Calculated properties

Formula; System; Theory; Remark; Reactant adsorption energy (negative if bound) [eV]; ΔE (separated reactants → product) [eV]
Si(100)-(2×1), with one H on each dimer atom; "etch step (*Si)2(*SiH)SnH + HCl(g) → (*Si)2SnHCl + *SiH2 (HCl breaking the Sn-Si dimer bond; Sn in place of the reacting Si atom), 1.18 nm² cell"; r2SCAN+rVV10; not checked against measurements; -0.15; -0.64